Relaxed structures from a DFT study of Mg on Si's site next to N on C's site in SiC (P63mc)

They can include metastable forms and reference structures, such as a clean host or a free molecule. Learned potentials proposed many of the starting structures, and made any amorphous part.

A periodic cell (C199MgNSi199, charge +1, net moment 2 μB), relaxed in r2SCAN:
400
Lattice="15.3894 0 0 -7.6947 13.3276 0 0 0 20.1543" pbc="T T T"
Si -0.002 0.001 -0.001
Si 3.077 0.001 -0.001
Si 6.154 0.001 0
Si 9.233 0.001 -0.001
Si 12.311 0.001 -0.001
Si -1.54 2.666 -0.001
Si 1.538 2.666 -0.001
Si 4.615 2.667 -0.002
Si 7.694 2.667 -0.002
Si 10.772 2.666 -0.001
Si -3.079 5.331 -0.001
Si 0 5.331 -0.001
Si 3.077 5.331 -0.002
Si 9.232 5.332 -0.002
Si -4.618 7.998 0
Si -1.539 7.997 0.001
Si 1.539 7.996 -0.001
Si 4.616 7.997 -0.002
Si 7.693 7.997 -0.002
Si -6.157 10.663 -0.001
Si -3.079 10.663 0
Si -0.001 10.662 0.001
Si 3.078 10.662 -0.001
Si 6.155 10.662 -0.001
C -0.002 0.001 1.889
C 3.076 0.001 1.891
C 6.153 0 1.891
C 9.232 0.001 1.889
C 12.31 0.001 1.888
C -1.541 2.667 1.888
C 1.537 2.667 1.889
C 4.615 2.667 1.888
C 7.693 2.666 1.888
C 10.771 2.667 1.889
C -3.079 5.332 1.889
C -0.001 5.332 1.888
C 3.077 5.332 1.888
C 6.154 5.332 1.888
C 9.232 5.332 1.888
C -4.619 7.999 1.891
C -1.541 7.999 1.892
C 1.538 7.997 1.888
C 4.616 7.997 1.888
C 7.693 7.998 1.888
C -6.157 10.663 1.891
C -3.081 10.664 1.892
C -0.003 10.662 1.892
C 3.077 10.663 1.888
C 6.154 10.663 1.889
Si -0.002 1.779 2.517
Si 3.076 1.779 2.517
Si 6.154 1.779 2.515
Si 9.232 1.778 2.517
Si 12.31 1.778 2.517
Si -1.54 4.444 2.517
Si 1.538 4.444 2.517
Si 4.616 4.444 2.517
Si 7.693 4.444 2.516
Si 10.771 4.443 2.517
Si -3.079 7.108 2.517
Si 0 7.109 2.516
Si 3.077 7.108 2.517
Si 6.154 7.109 2.517
Si 9.231 7.109 2.515
Si -4.618 9.776 2.52
Si -1.544 9.777 2.522
Si 1.538 9.773 2.516
Si 4.615 9.774 2.517
Si 7.692 9.774 2.517
Si -6.159 12.441 2.517
Si -3.081 12.439 2.52
Si -0.001 12.441 2.517
Si 3.076 12.44 2.517
Si 6.153 12.44 2.517
C -0.003 1.78 4.414
C 3.075 1.779 4.415
C 6.153 1.781 4.411
C 9.232 1.778 4.414
C 12.309 1.779 4.414
C -1.541 4.445 4.414
C 1.538 4.445 4.413
C 4.615 4.444 4.414
C 7.693 4.444 4.413
C 10.771 4.444 4.414
C -3.08 7.11 4.413
C 0 7.109 4.412
C 3.077 7.108 4.414
C 6.154 7.109 4.414
C 9.23 7.108 4.411
C -4.621 9.777 4.422
C -1.548 9.779 4.426
C 1.538 9.773 4.412
C 4.614 9.774 4.413
C 7.692 9.775 4.415
C -6.161 12.442 4.415
C -3.083 12.441 4.422
C -0.002 12.44 4.413
C 3.075 12.44 4.414
C 6.152 12.441 4.414
Si 3.071 0.005 5.032
Si 6.155 0.005 5.027
Si 9.232 0.001 5.035
Si 12.308 0.002 5.035
Si 15.383 0.004 5.033
Si 1.535 2.67 5.033
Si 4.615 2.668 5.034
Si 7.693 2.668 5.033
Si 10.771 2.667 5.035
Si 13.847 2.668 5.035
Si -3.08 5.332 5.035
Si -0.001 5.333 5.034
Si 3.077 5.332 5.035
Si 6.154 5.332 5.035
Si 9.231 5.331 5.033
Si -1.538 7.996 5.03
Si 1.539 7.996 5.035
Si 4.615 7.997 5.035
Si 7.692 7.997 5.034
Si 10.768 7.995 5.027
Si 0.001 10.662 5.03
Si 3.076 10.662 5.034
Si 6.15 10.664 5.033
Si 9.226 10.666 5.032
Si -3.088 10.668 5.053
C 3.067 0.008 6.931
C 6.153 0.011 6.915
C 9.231 0 6.928
C 12.307 0.002 6.926
C 15.381 0.005 6.925
C 1.535 2.671 6.924
C 4.614 2.666 6.926
C 7.693 2.668 6.924
C 10.77 2.667 6.927
C 13.847 2.669 6.926
C -3.08 5.334 6.927
C 0.001 5.332 6.924
C 3.078 5.331 6.926
C 6.155 5.332 6.927
C 9.23 5.332 6.924
C -1.531 7.994 6.916
C 1.541 7.995 6.926
C 4.617 7.997 6.926
C 7.693 7.999 6.926
C 10.762 7.994 6.915
C 0.006 10.657 6.916
C 3.077 10.661 6.924
C 6.149 10.663 6.924
C 9.221 10.668 6.931
C -3.1 10.675 6.99
Si 4.615 0.891 7.548
Si -3.077 8.854 7.547
Si 9.231 8.885 7.548
Si -1.511 11.566 7.547
Si 1.522 0.902 7.551
Si 7.696 0.894 7.554
Si 10.769 0.891 7.556
Si 13.841 0.894 7.555
Si -0.004 3.558 7.555
Si 3.075 3.557 7.555
Si 6.154 3.555 7.555
Si 9.232 3.555 7.554
Si 12.308 3.556 7.556
Si -1.537 6.217 7.556
Si 1.54 6.219 7.556
Si 4.616 6.22 7.556
Si 7.693 6.22 7.555
Si 10.769 6.216 7.554
Si 0.004 8.883 7.553
Si 3.079 8.885 7.556
Si 6.152 8.886 7.555
Si -4.666 11.579 7.55
Si 1.543 11.551 7.556
Si 4.611 11.553 7.555
Si 7.675 11.558 7.551
C 1.518 0.905 9.448
C 4.6 0.863 9.447
C -3.073 8.668 9.393
C 9.247 8.913 9.447
C 7.67 11.561 9.448
N -4.81 11.662 9.372
C -1.349 11.655 9.393
C 7.706 0.909 9.451
C 10.771 0.892 9.453
C 13.841 0.894 9.451
C -0.003 3.552 9.451
C 3.076 3.552 9.452
C 6.15 3.551 9.453
C 9.232 3.555 9.451
C 12.308 3.554 9.453
C -1.524 6.194 9.453
C 1.543 6.216 9.453
C 4.617 6.219 9.453
C 7.694 6.226 9.453
C 10.76 6.2 9.451
C 0.007 8.881 9.452
C 3.083 8.883 9.453
C 6.156 8.888 9.452
C 1.568 11.551 9.453
C 4.617 11.554 9.451
Mg -3.126 10.69 10.011
Si 3.035 0.022 10.057
Si 6.164 0.022 10.09
Si 9.237 0.001 10.079
Si 12.307 0.002 10.077
Si 15.371 0.011 10.078
Si 1.532 2.676 10.078
Si 4.609 2.662 10.077
Si 7.691 2.679 10.084
Si 10.771 2.667 10.079
Si 13.846 2.669 10.077
Si -3.077 5.328 10.079
Si 0.012 5.322 10.081
Si 3.081 5.331 10.077
Si 6.152 5.333 10.078
Si 9.221 5.327 10.084
Si -1.517 7.972 10.087
Si 1.547 7.992 10.079
Si 4.619 7.994 10.077
Si 7.694 8.005 10.077
Si 10.757 7.979 10.09
Si 0.032 10.655 10.087
Si 3.091 10.656 10.081
Si 6.143 10.663 10.078
Si 9.193 10.689 10.057
C -6.143 10.673 11.939
C -4.62 13.311 11.939
C 6.159 0.005 11.972
C 9.234 0 11.967
C 12.31 0.001 11.965
C 15.386 0.002 11.964
C -1.54 2.667 11.965
C 1.538 2.664 11.964
C 4.616 2.661 11.963
C 7.694 2.668 11.969
C 10.771 2.666 11.966
C -3.078 5.331 11.967
C 0.004 5.327 11.968
C 3.08 5.329 11.966
C 6.156 5.331 11.966
C 9.231 5.33 11.969
C -1.531 7.99 11.973
C 1.543 7.994 11.968
C 4.62 7.996 11.966
C 7.698 7.999 11.963
C 10.77 7.992 11.972
C 0.009 10.659 11.973
C 3.083 10.66 11.968
C 6.157 10.664 11.964
C -3.067 10.656 12.144
Si -0.003 1.779 12.598
Si 3.076 1.775 12.589
Si 6.158 1.782 12.603
Si 9.234 1.778 12.599
Si 12.31 1.778 12.598
Si -1.538 4.442 12.599
Si 1.542 4.441 12.601
Si 4.617 4.442 12.597
Si 7.693 4.443 12.602
Si 10.772 4.442 12.599
Si -3.074 7.105 12.601
Si 0.008 7.102 12.603
Si 3.082 7.106 12.599
Si 6.156 7.108 12.597
Si 9.231 7.104 12.603
Si -4.622 9.766 12.606
Si -1.522 9.764 12.614
Si 1.548 9.77 12.603
Si 4.62 9.772 12.601
Si 7.696 9.776 12.589
Si -6.161 12.442 12.596
Si -3.074 12.447 12.606
Si 0.004 12.438 12.601
Si 3.079 12.438 12.599
Si 6.153 12.441 12.598
C -0.001 1.777 14.491
C 3.077 1.773 14.484
C 6.157 1.779 14.494
C 9.234 1.777 14.493
C 12.311 1.777 14.492
C -1.538 4.442 14.493
C 1.541 4.441 14.493
C 4.618 4.441 14.491
C 7.695 4.443 14.495
C 10.773 4.443 14.493
C -3.076 7.108 14.496
C 0.004 7.104 14.496
C 3.081 7.107 14.493
C 6.158 7.108 14.491
C 9.233 7.106 14.494
C -4.625 9.769 14.508
C -1.526 9.766 14.517
C 1.545 9.772 14.496
C 4.62 9.773 14.493
C 7.698 9.776 14.484
C -6.156 12.439 14.489
C -3.078 12.449 14.508
C 0.001 12.438 14.496
C 3.078 12.439 14.493
C 6.155 12.44 14.491
Si -0.002 0.001 15.116
Si 3.074 0.003 15.12
Si 6.16 0.004 15.121
Si 9.236 0 15.118
Si 12.311 0.001 15.117
Si -1.54 2.666 15.117
Si 1.539 2.664 15.114
Si 4.617 2.665 15.115
Si 7.696 2.666 15.119
Si 10.773 2.665 15.117
Si -3.077 5.329 15.118
Si 0.002 5.328 15.118
Si 3.079 5.33 15.117
Si 6.156 5.331 15.117
Si 9.234 5.329 15.119
Si -1.533 7.99 15.124
Si 1.542 7.995 15.12
Si 4.619 7.996 15.117
Si 7.696 7.997 15.115
Si 10.771 7.991 15.121
Si -3.075 10.661 15.113
Si 0.009 10.661 15.124
Si 3.081 10.662 15.118
Si 6.157 10.663 15.114
Si 9.229 10.664 15.12
C 0 0 17.004
C 3.077 0 17.007
C 6.157 0 17.009
C 9.234 0 17.006
C 12.312 0 17.005
C -1.539 2.665 17.005
C 1.54 2.664 17.003
C 4.616 2.665 17.003
C 7.695 2.666 17.006
C 10.772 2.666 17.005
C -3.078 5.331 17.006
C 0 5.33 17.006
C 3.078 5.331 17.005
C 6.155 5.331 17.004
C 9.234 5.331 17.006
C -4.617 7.996 17.009
C -1.538 7.994 17.011
C 1.54 7.996 17.007
C 4.618 7.996 17.005
C 7.695 7.998 17.003
C -6.156 10.663 17.007
C -3.078 10.662 17.005
C 0.003 10.662 17.011
C 3.079 10.662 17.006
C 6.157 10.662 17.003
Si 1.537 0.889 17.636
Si 4.616 0.889 17.636
Si 7.696 0.889 17.638
Si 10.773 0.889 17.636
Si 13.85 0.889 17.635
Si 0 3.553 17.635
Si 3.077 3.554 17.635
Si 6.155 3.554 17.635
Si 9.234 3.554 17.636
Si 12.311 3.553 17.636
Si -1.538 6.217 17.639
Si 1.539 6.219 17.636
Si 4.617 6.22 17.635
Si 7.694 6.22 17.635
Si 10.773 6.218 17.637
Si -3.077 8.885 17.637
Si 0.002 8.884 17.639
Si 3.079 8.885 17.636
Si 6.156 8.886 17.635
Si 9.233 8.885 17.636
Si -4.617 11.551 17.636
Si -1.539 11.55 17.637
Si 1.541 11.552 17.639
Si 4.618 11.551 17.635
Si 7.693 11.552 17.636
C 1.538 0.889 19.531
C 4.616 0.889 19.532
C 7.694 0.889 19.533
C 10.772 0.889 19.531
C 13.85 0.889 19.53
C -0.001 3.554 19.53
C 3.077 3.554 19.53
C 6.155 3.554 19.53
C 9.233 3.555 19.531
C 12.311 3.554 19.531
C -1.539 6.22 19.534
C 1.539 6.22 19.531
C 4.616 6.22 19.53
C 7.694 6.221 19.53
C 10.772 6.22 19.533
C -3.078 8.886 19.533
C 0 8.885 19.533
C 3.078 8.886 19.531
C 6.155 8.886 19.53
C 9.233 8.886 19.531
C -4.618 11.551 19.532
C -1.54 11.551 19.533
C 1.538 11.551 19.534
C 4.617 11.551 19.53
C 7.694 11.551 19.531
Si 6.155 5.332 20.152

A periodic cell (C199MgNSi199, net moment 1 μB), relaxed in r2SCAN:
400
Lattice="15.3894 0 0 -7.6947 13.3276 0 0 0 20.1543" pbc="T T T"
Si 0 0.001 0
Si 3.077 0 0
Si 6.155 0 0
Si 9.234 0.001 -0.002
Si 12.311 0.001 -0.001
Si -1.54 2.667 0
Si 1.538 2.666 0
Si 4.616 2.665 0
Si 7.695 2.666 0
Si 10.772 2.666 -0.002
Si -3.078 5.332 -0.002
Si -0.001 5.332 -0.001
Si 3.077 5.331 -0.002
Si 6.156 5.331 -0.002
Si 9.233 5.331 -0.001
Si -4.617 7.996 0
Si -1.539 7.996 -0.002
Si 7.695 7.997 -0.002
Si -6.156 10.663 0
Si -3.078 10.663 0
Si 6.155 10.663 -0.002
C -0.001 0.001 1.891
C 3.076 0.001 1.89
C 6.155 -0.001 1.891
C 9.234 0 1.887
C 12.311 0 1.889
C -1.54 2.667 1.89
C 1.538 2.666 1.891
C 4.615 2.666 1.89
C 7.695 2.666 1.889
C 10.772 2.666 1.888
C -3.079 5.332 1.888
C 0 5.332 1.889
C 3.077 5.332 1.888
C 6.156 5.332 1.888
C 9.233 5.332 1.889
C -4.617 7.997 1.889
C -1.539 7.996 1.887
C 1.539 7.997 1.887
C 4.617 7.997 1.888
C 7.694 7.997 1.888
C -6.156 10.664 1.89
C -3.078 10.664 1.891
C 0.001 10.662 1.886
C 3.078 10.662 1.887
C 6.155 10.663 1.888
Si -0.002 1.778 2.518
Si 3.076 1.776 2.52
Si 6.156 1.777 2.517
Si 9.233 1.777 2.518
Si 12.31 1.778 2.518
Si -1.54 4.444 2.518
Si 1.538 4.443 2.518
Si 4.616 4.444 2.515
Si 7.694 4.443 2.518
Si 10.772 4.443 2.518
Si -3.078 7.109 2.518
Si 0 7.109 2.517
Si 3.078 7.109 2.517
Si 6.155 7.109 2.517
Si 9.233 7.109 2.518
Si -4.617 9.773 2.517
Si -1.537 9.774 2.515
Si 1.54 9.773 2.517
Si 4.617 9.774 2.517
Si 7.693 9.773 2.515
Si -6.156 12.441 2.52
Si -3.081 12.441 2.522
Si 0.001 12.438 2.515
Si 3.077 12.439 2.517
Si 6.155 12.44 2.518
C -0.003 1.779 4.416
C 3.075 1.777 4.42
C 6.155 1.777 4.412
C 9.233 1.777 4.414
C 12.309 1.778 4.414
C -1.54 4.444 4.414
C 1.538 4.444 4.416
C 4.616 4.446 4.409
C 7.694 4.443 4.414
C 10.772 4.443 4.414
C -3.078 7.11 4.414
C 0.001 7.109 4.413
C 3.078 7.108 4.414
C 6.155 7.109 4.413
C 9.233 7.109 4.414
C -4.617 9.774 4.412
C -1.535 9.773 4.408
C 1.541 9.773 4.413
C 4.617 9.774 4.414
C 7.692 9.773 4.409
C -6.158 12.442 4.42
C -3.085 12.443 4.422
C 0.003 12.437 4.408
C 3.078 12.438 4.413
C 6.155 12.44 4.416
Si 9.233 -0.001 5.035
Si 12.309 0 5.035
Si 15.386 0.002 5.035
Si 1.536 2.668 5.035
Si 4.617 2.67 5.029
Si 7.693 2.665 5.037
Si 10.77 2.666 5.037
Si 13.846 2.668 5.035
Si -3.08 5.333 5.037
Si -0.002 5.334 5.035
Si 3.079 5.332 5.036
Si 6.156 5.332 5.035
Si 9.233 5.332 5.037
Si -4.617 7.998 5.037
Si -1.538 7.998 5.035
Si 1.54 7.997 5.036
Si 4.617 7.996 5.037
Si 7.694 7.997 5.035
Si -3.073 10.66 5.029
Si 0.003 10.661 5.035
Si 3.078 10.662 5.036
Si 6.155 10.662 5.036
Si 9.23 10.66 5.029
Si -1.535 13.325 5.03
Si 3.071 0.004 5.055
C 12.308 0 6.924
C 15.381 0.005 6.931
C 1.531 2.671 6.931
C 4.616 2.676 6.91
C 7.693 2.664 6.927
C 10.77 2.666 6.926
C 13.845 2.669 6.926
C -3.08 5.334 6.926
C -0.002 5.335 6.924
C 3.077 5.33 6.927
C 6.155 5.333 6.924
C 9.233 5.332 6.927
C -4.616 7.999 6.927
C -1.536 7.996 6.924
C 1.541 7.995 6.926
C 4.618 7.996 6.927
C 7.693 7.997 6.925
C -3.065 10.657 6.908
C 0.005 10.659 6.924
C 3.08 10.661 6.926
C 6.157 10.664 6.927
C 9.225 10.658 6.91
C -1.528 13.319 6.908
C 1.541 13.326 6.924
C 3.061 0.01 6.98
Si -4.609 11.516 7.55
Si 1.5 0.911 7.555
Si 4.651 0.9 7.551
Si 7.698 0.885 7.557
Si 10.77 0.889 7.556
Si 13.836 0.894 7.555
Si -0.012 3.564 7.555
Si 3.08 3.552 7.55
Si 6.156 3.556 7.556
Si 9.231 3.555 7.558
Si 12.305 3.558 7.557
Si -1.541 6.222 7.556
Si 1.539 6.22 7.557
Si 4.617 6.219 7.557
Si 7.694 6.22 7.556
Si 10.771 6.222 7.558
Si -3.073 8.884 7.557
Si 0.003 8.884 7.557
Si 3.079 8.885 7.557
Si 6.157 8.886 7.557
Si 9.232 8.885 7.556
Si -1.534 11.548 7.551
Si 1.541 11.549 7.557
Si 4.616 11.551 7.557
Si 7.698 11.55 7.55
N 1.349 0.998 9.371
C 4.798 0.983 9.376
C 3.062 3.526 9.447
C -4.608 11.344 9.376
C -1.531 11.546 9.447
C 7.71 11.579 9.447
C 7.727 0.886 9.453
C 10.776 0.891 9.452
C 13.83 0.898 9.451
C -0.018 3.567 9.45
C 6.165 3.573 9.452
C 9.232 3.556 9.453
C 12.303 3.559 9.452
C -1.539 6.216 9.452
C 1.538 6.217 9.453
C 4.612 6.216 9.453
C 7.694 6.221 9.452
C 10.77 6.22 9.453
C -3.059 8.859 9.452
C 0.006 8.881 9.453
C 3.08 8.884 9.453
C 6.157 8.892 9.453
C 9.223 8.869 9.452
C 1.546 11.548 9.453
C 4.619 11.553 9.453
Mg 3.044 0.021 10.046
Si 6.177 0 10.079
Si 12.303 0.001 10.079
Si 15.358 0.027 10.063
Si 1.501 2.679 10.062
Si 4.623 2.668 10.086
Si 7.696 2.663 10.078
Si 10.768 2.667 10.078
Si 13.835 2.675 10.079
Si -3.081 5.335 10.078
Si -0.005 5.339 10.079
Si 3.071 5.322 10.077
Si 6.153 5.34 10.083
Si 9.232 5.332 10.079
Si -4.614 7.997 10.078
Si -1.528 7.988 10.08
Si 1.542 7.995 10.077
Si 4.615 7.998 10.078
Si 7.686 7.995 10.084
Si -3.065 10.644 10.08
Si 0.005 10.659 10.077
Si 3.081 10.66 10.077
Si 6.16 10.672 10.077
Si 9.233 10.656 10.088
Si 1.552 13.323 10.08
C 0.013 0.012 11.945
C 1.535 2.648 11.944
C 12.312 0.001 11.966
C 4.614 2.664 11.971
C 7.693 2.665 11.967
C 10.77 2.666 11.966
C 13.846 2.668 11.966
C -3.079 5.333 11.966
C 0 5.33 11.966
C 3.077 5.326 11.964
C 6.154 5.333 11.969
C 9.232 5.332 11.966
C -4.617 7.999 11.967
C -1.535 7.995 11.968
C 1.541 7.995 11.966
C 4.618 7.996 11.966
C 7.693 7.997 11.969
C -6.156 10.665 11.972
C -3.075 10.663 11.969
C 0.003 10.661 11.966
C 3.081 10.662 11.966
C 6.16 10.666 11.964
C -1.538 13.325 11.969
C 1.542 13.326 11.968
C 3.075 0.001 12.118
Si -0.002 1.779 12.597
Si 3.078 1.753 12.615
Si 6.153 1.772 12.598
Si 9.232 1.776 12.597
Si 12.309 1.778 12.598
Si -1.541 4.445 12.598
Si 1.538 4.434 12.589
Si 4.617 4.437 12.6
Si 7.694 4.441 12.597
Si 10.771 4.444 12.597
Si -3.078 7.111 12.597
Si 0.002 7.108 12.599
Si 3.078 7.106 12.596
Si 6.155 7.108 12.601
Si 9.234 7.11 12.598
Si -4.614 9.779 12.598
Si -1.54 9.776 12.598
Si 1.54 9.773 12.597
Si 4.619 9.775 12.596
Si 7.699 9.777 12.6
Si -3.095 12.449 12.611
Si -0.002 12.439 12.598
Si 3.079 12.438 12.599
Si 6.162 12.445 12.589
Si -6.135 12.451 12.616
C 0.001 1.777 14.492
C 3.076 1.797 14.515
C 6.154 1.776 14.496
C 9.233 1.777 14.493
C 12.311 1.778 14.492
C -1.54 4.443 14.492
C 1.537 4.44 14.486
C 4.618 4.444 14.494
C 7.694 4.442 14.493
C 10.772 4.443 14.492
C -3.078 7.109 14.493
C 0.001 7.107 14.493
C 3.078 7.107 14.491
C 6.156 7.108 14.494
C 9.234 7.109 14.493
C -4.617 9.776 14.496
C -1.537 9.771 14.494
C 1.541 9.773 14.492
C 4.618 9.774 14.491
C 7.694 9.772 14.495
C -6.174 12.431 14.515
C -3.063 12.431 14.514
C 0.003 12.438 14.494
C 3.079 12.439 14.493
C 6.157 12.442 14.486
Si 3.078 0 15.106
Si 9.234 0 15.116
Si 12.313 0.001 15.113
Si -1.538 2.665 15.115
Si 1.54 2.667 15.123
Si 4.615 2.668 15.123
Si 7.692 2.664 15.116
Si 10.771 2.666 15.115
Si -3.079 5.332 15.115
Si 0 5.33 15.113
Si 3.078 5.329 15.113
Si 6.156 5.331 15.116
Si 9.233 5.332 15.115
Si -4.617 8 15.116
Si -1.538 7.997 15.116
Si 1.54 7.996 15.115
Si 4.617 7.997 15.115
Si 7.695 7.997 15.116
Si -3.074 10.663 15.123
Si 0 10.662 15.115
Si 3.079 10.662 15.115
Si 6.157 10.664 15.113
Si 9.23 10.663 15.124
Si -1.538 13.324 15.123
Si 7.694 13.326 15.124
C 3.077 0 17.005
C 6.159 0.002 17.012
C 9.234 0.001 17.005
C 12.312 0.001 17.004
C 15.386 0.003 17.012
C -1.54 2.666 17.005
C 1.535 2.668 17.012
C 4.619 2.667 17.012
C 7.695 2.666 17.006
C 10.772 2.666 17.005
C -3.078 5.331 17.005
C 0 5.33 17.004
C 3.077 5.33 17.003
C 6.156 5.331 17.006
C 9.233 5.331 17.005
C -4.617 7.996 17.006
C -1.539 7.996 17.005
C 1.539 7.996 17.004
C 4.617 7.997 17.004
C 7.695 7.997 17.006
C -3.078 10.659 17.012
C 0 10.662 17.005
C 3.078 10.662 17.004
C 6.156 10.664 17.004
C 9.233 10.659 17.012
Si 1.54 0.888 17.636
Si 4.616 0.888 17.636
Si 7.695 0.889 17.638
Si 10.773 0.889 17.634
Si 13.85 0.89 17.638
Si -0.002 3.554 17.638
Si 3.077 3.553 17.637
Si 6.156 3.554 17.638
Si 9.233 3.554 17.635
Si 12.311 3.555 17.634
Si -1.539 6.22 17.634
Si 1.538 6.219 17.634
Si 4.616 6.219 17.634
Si 7.695 6.22 17.635
Si 10.772 6.22 17.635
Si -3.078 8.885 17.638
Si 0 8.885 17.634
Si 3.078 8.885 17.634
Si 6.156 8.886 17.634
Si 9.234 8.885 17.638
Si -4.616 11.552 17.636
Si -1.539 11.551 17.637
Si 1.539 11.551 17.634
Si 4.617 11.552 17.634
Si 7.695 11.552 17.637
C 1.538 0.889 19.533
C 4.616 0.889 19.533
C 7.695 0.889 19.533
C 10.773 0.889 19.53
C 13.849 0.89 19.533
C -0.002 3.555 19.533
C 3.077 3.555 19.533
C 6.156 3.555 19.533
C 9.234 3.555 19.531
C 12.311 3.555 19.531
C -1.539 6.219 19.53
C 1.538 6.22 19.53
C 4.616 6.22 19.53
C 7.695 6.22 19.53
C 10.772 6.22 19.531
C -3.078 8.885 19.533
C 0 8.885 19.53
C 3.078 8.885 19.53
C 6.156 8.886 19.53
C 9.234 8.885 19.533
C -4.617 11.551 19.533
C -1.538 11.551 19.533
C 1.539 11.551 19.53
C 4.617 11.552 19.53
C 7.694 11.551 19.533
Si 1.539 7.997 20.152
Si 4.617 7.997 20.152
Si 0.001 10.662 20.152
Si 3.078 10.663 20.152
